Simulation summary

[r²SCAN] Ti2NbB6 (P6/mmm): total magnetic moment per atom = 0.0 μB/atom
[r²SCAN] Al4Si4C7 (R-3m): total magnetic moment per atom = 0.0 μB/atom
[r²SCAN] GdReCo (Imma): total magnetic moment per atom = 1.8 μB/atom
[r²SCAN] YbLu3AlSiO9 (P21/c): total magnetic moment per atom = 0.0 μB/atom
[r2SCAN+U] Cs2CuAuO2 (P42/mnm): total magnetic moment per atom = 0.0 μB/atom
[r2SCAN+rVV10] TaNbO2I4 (P1): total magnetic moment per atom = 0.0 μB/atom
[r²SCAN] Co4Mn19S14 (P-4m2): total magnetic moment per atom = 0.6 μB/atom
[HSE] Na3CuH4 (I-42m): total magnetic moment per atom = 0.0 μB/atom
[vdW-DF3-opt2] Ba3Pt4Al2 (P-62m): total magnetic moment per atom = 0.0 μB/atom
[r²SCAN] Lu2In2Te3Se (R-3m): total magnetic moment per atom = 0.0 μB/atom
[r²SCAN] SmPd5Au4 (P4/m) (remark: 4f moments left out): total magnetic moment per atom = 0.0 μB/atom
[r²SCAN] NiAlSi (Cmce): total magnetic moment per atom = 0.0 μB/atom